Simulation summary

* Fe7Co in Im-3m, no. 229, aluminum interstitial: r²SCAN (remark: with one Fe atom pushed out of its site, sensitive to the k-mesh, with the framework broken) binding energy of one added Al atom -4.38 eV